Calculated properties

- CsCeTa2O7 (space group P4/mmm, tetragonal): r2SCAN+U magnetic moment 0.00 μ_B/atom
- HfTiSn (space group P4/nmm, tetragonal): r²SCAN magnetic moment 0.00 μ_B/atom
- YCr2C2 (space group Fddd, orthorhombic): r²SCAN magnetic moment 0.00 μ_B/atom
- TlAg3Cl2F6 (space group C2/m, monoclinic): r²SCAN magnetic moment 0.00 μ_B/atom
- Cu2O3 (space group Ia-3, cubic): r²SCAN magnetic moment 0.00 μ_B/atom
- Tl2Mn(H2P2O7)2·2H2O (space group P-1, triclinic): r2SCAN+U magnetic moment 0.16 μ_B/atom
- Cr3Al (space group Pm-3n, cubic): r²SCAN magnetic moment 0.00 μ_B/atom
- SnMoF6 (space group P-1, triclinic): r2SCAN+U magnetic moment 0.00 μ_B/atom
- Ti6Co16Si7 (space group Fm-3m): r²SCAN magnetic moment 0.00 μ_B/atom
- CsTcH2F8 (space group P-1, triclinic): r²SCAN magnetic moment 0.17 μ_B/atom
- AuRu(PO4)2 (space group P-1, triclinic): r²SCAN magnetic moment 0.00 μ_B/atom
- Co2B (space group Pnma, orthorhombic): r²SCAN magnetic moment 0.72 μ_B/atom [experimental value: Co2B (Al2Cu type, I4/mcm): saturation moment per atom 0.507 μB (bulk magnetic measurements)]
- NiPd6Pt2 (space group C2/m, monoclinic): r²SCAN magnetic moment 0.38 μ_B/atom
- Y2MnCoSi2 (space group P-4m2): r²SCAN magnetic moment 0.42 μ_B/atom
- Cs2AgPuI6 (space group C2/m, monoclinic): r2SCAN+U magnetic moment 0.00 μ_B/atom
- Ac2PuO6 (space group Pnnm): r2SCAN+U magnetic moment 0.22 μ_B/atom